Computed values

Q: What does GGA-PBEsol give for a Te-on-Br substitution (site 2 of 2) in Br₆K₂RbSb (R3) (1 out of 18)?
A: The mean distance from the doped site to its nearest neighbour is 2.836 Å and the change in volume per atom is -2.948 %.

Task: estimate the r²SCAN result for CdGe₄O₂S₁₂Sr₄Zn (P4̄) (remark: doubtful).
Answer: hole mass (harmonic mean over directions) 1.833 m_e

Task: estimate the r²SCAN result for a neutral Zr vacancy (next to 1 B and 5 N) in Zr5BN4 (I4/m) (30-atom cell).
Answer: density of states within about 0.4 eV of the Fermi level 0.215 states/eV per atom

Q: What does r2SCAN+rVV10 give for the (100) surface plane of La₂Ni₂Ga intermetallic (P4/mbm) (film thickness 7.2 Å)?
A: The density of states within about 0.2 eV of the Fermi level is 0.658 states/eV per atom.

Q: What does vdW-DF2 give for a neutral Cr antisite on the Ta site in Ta₂CrPd₉ intermetallic (P4/mmm) (24-atom simulation cell)?
A: The density of states within about 0.4 eV of the Fermi level is 0.559 states/eV per atom, the spin polarisation near the Fermi level is 67.27 %, the net spin moment of the cell is 10.43 μB and the largest spin moment on one atom is 3.366 μB.

Q: What does r²SCAN give for hafnium tantalum telluride (Hf₂TaTe₆) (C2/m)?
A: The calculated band gap is 0.00 eV.

Task: estimate the PET-OMat-S (machine-learned potential) result for Lu2Sc2HfN4 (Cm).
Answer: bulk modulus 157 GPa

Q: What does r²SCAN give for Ge3Sb2Se2Te4 (Cm)?
A: The calculated gap between filled and empty levels is 0.124 eV.

Task: estimate the r²SCAN result for a Ba-on-Cs substitution in cesium rubidium potassium arsenide (CsRb₃K₂As₂) (P3m1) (1 out of 4).
Answer: calculated widest gap near the Fermi level 0.272 eV and calculated gap between filled and empty levels 0.000 eV

Q: What does r2SCAN+D3(BJ) give for a neutral H vacancy (site 1 of 3) in LiYB4H16 (P-42m) (44-atom cell, from the pure elements)?
A: The defect formation energy is 1.86 eV.

Task: estimate the HSE result for a neutral missing S atom (site 5 of 6) in Cd₄S₆SeZn₃ (R3m) (42-atom supercell, elemental reference states).
Answer: defect formation energy 4.05 eV

Q: What does vdW-DF2 give for a neutral missing La atom (16-fold site) in La₅Ru₃Al₂ intermetallic (I2₁3) (40-atom supercell, elemental reference states) (remark: doubtful: it includes the strain energy of another functional's geometry)?
A: The defect formation energy is 1.83 eV.